Calculated properties

fluorite CaF₂, Zn_Ca-V_Ca associate, in the energetically most favorable arrangement on its migration route
functional: DFT-PBEsol
remark: a rival form or path lies close; not checked against measurements
lowest of the three principal elastic dipole components, charge -2, Fermi level pinned to the VBM (positive = lattice dilation): 4.2 eV
intermediate principal value of the force dipole tensor (elastic dipole, positive for dilation of the crystal) in the -2 charge state, EF at the valence band top: 5.7 eV
maximum eigenvalue of the elastic dipole tensor Pij for q = -2 and EF = E_VBM (positive = expansive): 7.7 eV

HfO2 [Pca21], Sc on Hf's site next to Sc on Hf's site, in its lowest form at each charge
functional: hybrid DFT (HSE06)
remark: the pair may not be bound; not checked against measurements
lowest of the three principal elastic dipole components, charge -2, Fermi level pinned to the VBM (positive = lattice dilation): -1.2 eV
intermediate principal value of the force dipole tensor (elastic dipole, positive for dilation of the crystal) in the -2 charge state, EF at the valence band top: 5.1 eV
maximum eigenvalue of the elastic dipole tensor Pij for q = -2 and EF = E_VBM (positive = expansive): 6.0 eV

monoclinic ZrO₂, Cl_O-Si_Zr associate, charge-state-specific ground-state geometry
functional: hybrid DFT (HSE06)
remark: not checked against measurements
lowest of the three principal elastic dipole components, charge -1, Fermi level pinned to the VBM (positive = lattice dilation): 1.6 eV
intermediate principal value of the force dipole tensor (elastic dipole, positive for dilation of the crystal) in the -1 charge state, EF at the valence band top: 6.2 eV
maximum eigenvalue of the elastic dipole tensor Pij for q = -1 and EF = E_VBM (positive = expansive): 12.3 eV

4H-SiC [P63mc], As on Si's site next to N on C's site, in its lowest form at each charge
functional: hybrid DFT (HSE06)
remark: the pair may not be bound; not checked against measurements
lowest of the three principal elastic dipole components, charge +2, Fermi level pinned to the VBM (positive = lattice dilation): -6.5 eV
intermediate principal value of the force dipole tensor (elastic dipole, positive for dilation of the crystal) in the +2 charge state, EF at the valence band top: 2.4 eV
maximum eigenvalue of the elastic dipole tensor Pij for q = +2 and EF = E_VBM (positive = expansive): 2.9 eV

zinc-blende ZnS [F-43m], Ag on Zn's site next to Na on Zn's site, in its lowest form at each charge
functional: DD-r²SCAN
remark: the pair may not be bound; not checked against measurements
lowest of the three principal elastic dipole components, charge -2, Fermi level pinned to the VBM (positive = lattice dilation): 8.4 eV
intermediate principal value of the force dipole tensor (elastic dipole, positive for dilation of the crystal) in the -2 charge state, EF at the valence band top: 10.4 eV
maximum eigenvalue of the elastic dipole tensor Pij for q = -2 and EF = E_VBM (positive = expansive): 10.5 eV

bixbyite In₂O₃, Hf_In-Oᵢ associate, charge-state-specific ground-state geometry
functional: hybrid DFT (HSE06)
remark: not checked against measurements
lowest of the three principal elastic dipole components, charge +1, Fermi level pinned to the VBM (positive = lattice dilation): 4.9 eV
intermediate principal value of the force dipole tensor (elastic dipole, positive for dilation of the crystal) in the +1 charge state, EF at the valence band top: 6.4 eV
maximum eigenvalue of the elastic dipole tensor Pij for q = +1 and EF = E_VBM (positive = expansive): 10.0 eV

wurtzite GaN [P6₃mc], Mn_Ga-Nᵢ associate, charge-state-specific ground-state geometry
functional: DD-r²SCAN
remark: not checked against measurements
lowest eigenvalue of the elastic dipole tensor in charge state 0 (positive for lattice expansion): 12.0 eV
intermediate eigenvalue of the elastic dipole tensor in charge state 0 (positive for lattice expansion): 12.4 eV
largest principal value of the elastic dipole tensor in charge state 0 (positive for lattice expansion): 23.3 eV

β-Ga₂O₃ [C2/m], Ge_Ga-N_O associate, charge-state-specific ground-state geometry
functional: hybrid DFT (HSE06)
remark: the pair may not be bound; not checked against measurements
lowest of the three principal elastic dipole components, charge +2, Fermi level pinned to the VBM (positive = lattice dilation): -8.0 eV
intermediate principal value of the force dipole tensor (elastic dipole, positive for dilation of the crystal) in the +2 charge state, EF at the valence band top: 3.5 eV
maximum eigenvalue of the elastic dipole tensor Pij for q = +2 and EF = E_VBM (positive = expansive): 7.0 eV

argutite (GeO₂), point defect Brᵢ, in the energetically most favorable arrangement on its migration route
functional: DFT (r2SCAN)
remark: not checked against measurements
lowest of the three principal elastic dipole components, charge +1, Fermi level pinned to the VBM (positive = lattice dilation): 31.0 eV
intermediate principal value of the force dipole tensor (elastic dipole, positive for dilation of the crystal) in the +1 charge state, EF at the valence band top: 41.5 eV
maximum eigenvalue of the elastic dipole tensor Pij for q = +1 and EF = E_VBM (positive = expansive): 46.7 eV

wurtzite AlN, Ga_Al-Nᵢ associate, charge-state-specific ground-state geometry
functional: DD-r²SCAN
remark: not checked against measurements
lowest of the three principal elastic dipole components, charge +3, Fermi level pinned to the VBM (positive = lattice dilation): 13.2 eV
intermediate principal value of the force dipole tensor (elastic dipole, positive for dilation of the crystal) in the +3 charge state, EF at the valence band top: 14.2 eV
maximum eigenvalue of the elastic dipole tensor Pij for q = +3 and EF = E_VBM (positive = expansive): 36.9 eV

diamond cubic Si, Ga_Si-V_Si associate, charge-state-specific ground-state geometry
functional: DD-r²SCAN
remark: the spin is unsure
lowest of the three principal elastic dipole components, charge -1, Fermi level pinned to the VBM (positive = lattice dilation): -8.9 eV
intermediate principal value of the force dipole tensor (elastic dipole, positive for dilation of the crystal) in the -1 charge state, EF at the valence band top: -2.6 eV
maximum eigenvalue of the elastic dipole tensor Pij for q = -1 and EF = E_VBM (positive = expansive): -2.6 eV

α-quartz SiO₂, Hf_Si-Zr_Si associate, charge-state-specific ground-state geometry
functional: DD-r²SCAN
remark: the supercell may bias an open shell's anisotropy; depends on the cell's size; not checked against measurements
lowest of the three principal elastic dipole components, charge +1, Fermi level pinned to the VBM (positive = lattice dilation): -5.0 eV
intermediate principal value of the force dipole tensor (elastic dipole, positive for dilation of the crystal) in the +1 charge state, EF at the valence band top: 3.4 eV
maximum eigenvalue of the elastic dipole tensor Pij for q = +1 and EF = E_VBM (positive = expansive): 14.7 eV

wurtzite ZnO [P6₃mc], Cu_Zn-Si_Zn associate, charge-state-specific ground-state geometry
functional: HSEsol
remark: not checked against measurements
lowest of the three principal elastic dipole components, charge +2, Fermi level pinned to the VBM (positive = lattice dilation): -2.2 eV
intermediate principal value of the force dipole tensor (elastic dipole, positive for dilation of the crystal) in the +2 charge state, EF at the valence band top: 2.4 eV
maximum eigenvalue of the elastic dipole tensor Pij for q = +2 and EF = E_VBM (positive = expansive): 3.9 eV

zinc-blende GaAs [F-43m], Cu on Ga's site next to N on As's site, in its lowest form at each charge
functional: hybrid DFT (HSE06)
remark: the spin is unsure
lowest eigenvalue of the elastic dipole tensor in charge state 0 (positive for lattice expansion): -18.3 eV
intermediate eigenvalue of the elastic dipole tensor in charge state 0 (positive for lattice expansion): -18.3 eV
largest principal value of the elastic dipole tensor in charge state 0 (positive for lattice expansion): -9.0 eV

cubic Y₂O₃ [Ia3̄], Ca_Y-F_O associate, charge-state-specific ground-state geometry
functional: HSEsol
remark: the supercell may bias an open shell's anisotropy; not checked against measurements
lowest of the three principal elastic dipole components, charge -1, Fermi level pinned to the VBM (positive = lattice dilation): 3.2 eV
intermediate principal value of the force dipole tensor (elastic dipole, positive for dilation of the crystal) in the -1 charge state, EF at the valence band top: 5.1 eV
maximum eigenvalue of the elastic dipole tensor Pij for q = -1 and EF = E_VBM (positive = expansive): 5.8 eV

hafnon (HfSiO₄), Al_Si-Hᵢ associate, charge-state-specific ground-state geometry
functional: hybrid DFT (HSE06)
remark: not checked against measurements
lowest eigenvalue of the elastic dipole tensor in charge state 0 (positive for lattice expansion): 4.0 eV
intermediate eigenvalue of the elastic dipole tensor in charge state 0 (positive for lattice expansion): 9.4 eV
largest principal value of the elastic dipole tensor in charge state 0 (positive for lattice expansion): 13.0 eV

theta-Al₂O₃ [C2/m], point defect Laᵢ, in the energetically most favorable arrangement on its migration route
functional: DFT (r2SCAN)
remark: a rival form or path lies close; not checked against measurements
lowest of the three principal elastic dipole components, charge +3, Fermi level pinned to the VBM (positive = lattice dilation): 26.3 eV
intermediate principal value of the force dipole tensor (elastic dipole, positive for dilation of the crystal) in the +3 charge state, EF at the valence band top: 31.9 eV
maximum eigenvalue of the elastic dipole tensor Pij for q = +3 and EF = E_VBM (positive = expansive): 46.2 eV

rutile SnO2 [P42/mnm], interstitial Co, in the lowest form on its migration path
functional: hybrid DFT (HSE06)
remark: the supercell may bias an open shell's anisotropy; not checked against measurements
lowest of the three principal elastic dipole components, charge +3, Fermi level pinned to the VBM (positive = lattice dilation): 3.0 eV
intermediate principal value of the force dipole tensor (elastic dipole, positive for dilation of the crystal) in the +3 charge state, EF at the valence band top: 4.3 eV
maximum eigenvalue of the elastic dipole tensor Pij for q = +3 and EF = E_VBM (positive = expansive): 15.8 eV

ZrSiO₄ [I4₁/amd], point defect Nᵢ, in the energetically most favorable arrangement on its migration route
functional: DFT (r2SCAN)
remark: a rival form or path lies close; not checked against measurements
lowest of the three principal elastic dipole components, charge -3, Fermi level pinned to the VBM (positive = lattice dilation): 4.5 eV
intermediate principal value of the force dipole tensor (elastic dipole, positive for dilation of the crystal) in the -3 charge state, EF at the valence band top: 6.6 eV
maximum eigenvalue of the elastic dipole tensor Pij for q = -3 and EF = E_VBM (positive = expansive): 19.8 eV

Cu2O [Pn-3m], Cl on O's site next to Na on Cu's site, in its lowest form at each charge
functional: DD-r²SCAN
remark: not checked against measurements
lowest of the three principal elastic dipole components, charge +1, Fermi level pinned to the VBM (positive = lattice dilation): 19.7 eV
intermediate principal value of the force dipole tensor (elastic dipole, positive for dilation of the crystal) in the +1 charge state, EF at the valence band top: 19.9 eV
maximum eigenvalue of the elastic dipole tensor Pij for q = +1 and EF = E_VBM (positive = expansive): 21.4 eV

CuAu-I ordered InGaAs2 [P-4m2], Te on As's site next to a vacancy of In, an ordered alloy, in its lowest form at each charge
functional: DD-r²SCAN
remark: not checked against measurements
lowest of the three principal elastic dipole components, charge -1, Fermi level pinned to the VBM (positive = lattice dilation): -12.1 eV
intermediate principal value of the force dipole tensor (elastic dipole, positive for dilation of the crystal) in the -1 charge state, EF at the valence band top: -5.3 eV
maximum eigenvalue of the elastic dipole tensor Pij for q = -1 and EF = E_VBM (positive = expansive): -1.2 eV

HfZrO4 [Pc], C on O's site next to C on O's site, an ordered alloy, in its lowest form at each charge
functional: hybrid DFT (HSE06)
remark: not checked against measurements
lowest eigenvalue of the elastic dipole tensor in charge state 0 (positive for lattice expansion): -4.4 eV
intermediate eigenvalue of the elastic dipole tensor in charge state 0 (positive for lattice expansion): 12.0 eV
largest principal value of the elastic dipole tensor in charge state 0 (positive for lattice expansion): 22.9 eV

C-type Sc₂O₃, Al_Sc-N_O associate, charge-state-specific ground-state geometry
functional: DFT (r2SCAN)
remark: the supercell may bias an open shell's anisotropy; not checked against measurements
lowest of the three principal elastic dipole components, charge +2, Fermi level pinned to the VBM (positive = lattice dilation): -8.2 eV
intermediate principal value of the force dipole tensor (elastic dipole, positive for dilation of the crystal) in the +2 charge state, EF at the valence band top: -0.6 eV
maximum eigenvalue of the elastic dipole tensor Pij for q = +2 and EF = E_VBM (positive = expansive): 7.1 eV

sinoite (Si₂N₂O), Al_Si-N_O associate, charge-state-specific ground-state geometry
functional: DFT (r2SCAN)
remark: the supercell may bias an open shell's anisotropy; not checked against measurements
lowest eigenvalue of the elastic dipole tensor in charge state 0 (positive for lattice expansion): 7.3 eV
intermediate eigenvalue of the elastic dipole tensor in charge state 0 (positive for lattice expansion): 8.7 eV
largest principal value of the elastic dipole tensor in charge state 0 (positive for lattice expansion): 9.9 eV